Simulation summary

| compound | space group | case | method | mean density of states in a window of roughly ±0.2 eV centred on EF [states/eV per atom] | spin polarization near the Fermi level [%] | maximum atom-resolved spin moment [μ_B] |
|---|---|---|---|---|---|---|
| Co2AgAl | P-6m2 | (11-20) surface, 8.0 Å film | r2SCAN+rVV10 | 0.578 | -30.87 | 1.879 |